{"formula": "LaRhTeO6", "sg": "P-31c", "xc": "r²SCAN shifted to the HSE06 gap", "refractive index at long wavelengths": 2.05, "electronic permittivity": 4.20, "refractive index at 589 nm": 2.10, "birefringence at long wavelengths": 0.118, "birefringence at 589 nm": 0.137, "Abbe number": 29}
{"formula": "Br6FeHgRb2", "sg": "#12", "xc": "r²SCAN+U+rVV10 shifted to the HSE06 gap", "refractive index at long wavelengths": 2.03, "electronic permittivity": 4.13, "refractive index at 589 nm": 2.19, "birefringence at long wavelengths": 0.117, "birefringence at 589 nm": 0.187, "onset of direct absorption at 1 per μm [eV]": 2.56}
{"formula": "ordered In2.5Ga0.5F4", "sg": "#82", "xc": "r²SCAN shifted to the HSE06 gap", "refractive index at long wavelengths": 2.11, "electronic permittivity": 4.44, "refractive index at 589 nm": 2.30, "birefringence at long wavelengths": 0.006, "birefringence at 589 nm": 0.013, "Abbe number": 6.9}
{"formula": "NaTl3Np2Te6", "sg": "C2/m", "xc": "r²SCAN+rVV10 shifted to the HSE06 gap", "refractive index at long wavelengths": 3.17, "electronic permittivity": 10.0, "refractive index at 589 nm": 3.10, "birefringence at long wavelengths": 0.136, "birefringence at 589 nm": 0.152, "onset of direct absorption at 1 per μm [eV]": 1.33}
{"formula": "IO6SrTl", "sg": "#163", "xc": "r²SCAN shifted to the HSE06 gap", "refractive index at long wavelengths": 1.88, "electronic permittivity": 3.52, "refractive index at 589 nm": 1.92, "birefringence at long wavelengths": 0.090, "birefringence at 589 nm": 0.099, "Abbe number": 29}
{"formula": "Bi3Ca5H", "sg": "#193", "xc": "r²SCAN+rVV10 shifted to the HSE06 gap", "refractive index at long wavelengths": 3.35, "electronic permittivity": 11.2, "refractive index at 589 nm": 4.25, "birefringence at long wavelengths": 0.135, "birefringence at 589 nm": 0.056, "onset of direct absorption at 1 per μm [eV]": 1.17}
{"formula": "ordered KHg0.5Zn0.5F3", "sg": "#225", "xc": "r²SCAN shifted to the HSE06 gap", "refractive index at long wavelengths": 1.54, "electronic permittivity": 2.36, "refractive index at 589 nm": 1.55, "Abbe number": 46, "onset of direct absorption at 1 per μm [eV]": 5.15, "calculated onset above band gap [eV]": 1.43}
{"formula": "IrLaO6Y", "sg": "#163", "xc": "r²SCAN shifted to the HSE06 gap", "refractive index at long wavelengths": 2.38, "electronic permittivity": 5.65, "refractive index at 589 nm": 2.91, "birefringence at long wavelengths": 0.067, "birefringence at 589 nm": 0.109, "onset of direct absorption at 1 per μm [eV]": 2.12}
{"formula": "Ba2O6PaSc", "sg": "#225", "xc": "r²SCAN shifted to the HSE06 gap", "refractive index at long wavelengths": 1.97, "electronic permittivity": 3.88, "refractive index at 589 nm": 2.00, "Abbe number": 44, "onset of direct absorption at 1 per μm [eV]": 6.05, "calculated onset above band gap [eV]": 0.63}
{"formula": "AsP3", "sg": "#6", "xc": "r²SCAN+rVV10 shifted to the HSE06 gap", "refractive index at long wavelengths": 3.51, "electronic permittivity": 12.3, "refractive index at 589 nm": 3.68, "birefringence at long wavelengths": 0.662, "birefringence at 589 nm": 0.632, "onset of direct absorption at 1 per μm [eV]": 0.79}
{"formula": "GeMnOSe", "sg": "#14", "xc": "r²SCAN shifted to the HSE06 gap", "refractive index at long wavelengths": 2.77, "electronic permittivity": 7.66, "refractive index at 589 nm": 3.22, "birefringence at long wavelengths": 0.267, "birefringence at 589 nm": 0.520, "onset of direct absorption at 1 per μm [eV]": 2.20}
{"formula": "AcNaPo2", "sg": "#166", "xc": "r²SCAN shifted to the HSE06 gap + spin-orbit coupling", "refractive index at long wavelengths": 2.82, "electronic permittivity": 7.98, "refractive index at 589 nm": 3.80, "birefringence at long wavelengths": 0.158, "birefringence at 589 nm": 0.844, "onset of direct absorption at 1 per μm [eV]": 1.71}
{"formula": "Mg2Mn3O7", "sg": "#2", "xc": "r²SCAN+U shifted to the HSE06 gap", "refractive index at long wavelengths": 2.16, "electronic permittivity": 4.68, "refractive index at 589 nm": 2.36, "birefringence at long wavelengths": 0.301, "birefringence at 589 nm": 0.420, "onset of direct absorption at 1 per μm [eV]": 2.35}
{"formula": "CoO6Sr2Ta", "sg": "#225", "xc": "r²SCAN+U shifted to the HSE06 gap", "refractive index at long wavelengths": 2.16, "electronic permittivity": 4.66, "refractive index at 589 nm": 2.22, "Abbe number": 25, "onset of direct absorption at 1 per μm [eV]": 4.08, "calculated onset above band gap [eV]": 0.11}
{"formula": "triple perovskite barium cobalt niobate", "xc": "r²SCAN+U shifted to the HSE06 gap", "refractive index at long wavelengths": 2.17, "electronic permittivity": 4.70, "refractive index at 589 nm": 2.23, "birefringence at long wavelengths": 0.019, "birefringence at 589 nm": 0.020, "Abbe number": 24}
{"formula": "Br6InNaTh", "sg": "#163", "xc": "r²SCAN+rVV10 shifted to the HSE06 gap", "refractive index at long wavelengths": 1.90, "electronic permittivity": 3.60, "refractive index at 589 nm": 1.96, "birefringence at long wavelengths": 0.002, "birefringence at 589 nm": 0.001, "Abbe number": 19}
{"formula": "Ac2CuGaO6", "sg": "P4/mmm", "xc": "r²SCAN shifted to the HSE06 gap", "refractive index at long wavelengths": 2.70, "electronic permittivity": 7.30, "refractive index at 589 nm": 3.77, "birefringence at long wavelengths": 0.440, "birefringence at 589 nm": 1.516, "onset of direct absorption at 1 per μm [eV]": 2.26}
{"formula": "Cl6GeRb2", "sg": "#225", "xc": "r²SCAN+rVV10 shifted to the HSE06 gap", "refractive index at long wavelengths": 1.76, "electronic permittivity": 3.11, "refractive index at 589 nm": 1.80, "Abbe number": 32, "onset of direct absorption at 1 per μm [eV]": 3.82, "calculated onset above band gap [eV]": 0.56}
{"formula": "Rb2Sn2O3", "sg": "R-3m", "xc": "r²SCAN shifted to the HSE06 gap", "refractive index at long wavelengths": 2.09, "electronic permittivity": 4.36, "refractive index at 589 nm": 2.31, "birefringence at long wavelengths": 0.141, "birefringence at 589 nm": 0.253, "onset of direct absorption at 1 per μm [eV]": 1.76}
{"formula": "CdO6PuRh", "sg": "#163", "xc": "r²SCAN shifted to the HSE06 gap", "refractive index at long wavelengths": 2.79, "electronic permittivity": 7.81, "refractive index at 589 nm": 3.07, "birefringence at long wavelengths": 0.592, "birefringence at 589 nm": 0.505, "onset of direct absorption at 1 per μm [eV]": 1.79}
{"formula": "maghrebite (MgAl2(AsO4)2(OH)2·8H2O)", "xc": "r²SCAN shifted to the HSE06 gap", "refractive index at long wavelengths": 1.56, "electronic permittivity": 2.44, "refractive index at 589 nm": 1.57, "birefringence at long wavelengths": 0.019, "birefringence at 589 nm": 0.020, "Abbe number": 72}
{"formula": "Tl5ICl4", "sg": "C2/m", "xc": "r²SCAN+rVV10 shifted to the HSE06 gap", "refractive index at long wavelengths": 2.19, "electronic permittivity": 4.81, "refractive index at 589 nm": 2.32, "birefringence at long wavelengths": 0.006, "birefringence at 589 nm": 0.007, "Abbe number": 12}
{"formula": "AgF6IrRb", "sg": "#5", "xc": "r²SCAN shifted to the HSE06 gap", "refractive index at long wavelengths": 1.57, "electronic permittivity": 2.46, "refractive index at 589 nm": 1.83, "birefringence at long wavelengths": 0.137, "birefringence at 589 nm": 0.488, "onset of direct absorption at 1 per μm [eV]": 2.15}
{"formula": "HgPS2Se", "sg": "#2", "xc": "r²SCAN+rVV10 shifted to the HSE06 gap", "refractive index at long wavelengths": 2.61, "electronic permittivity": 6.83, "refractive index at 589 nm": 2.83, "birefringence at long wavelengths": 0.445, "birefringence at 589 nm": 0.535, "onset of direct absorption at 1 per μm [eV]": 2.72}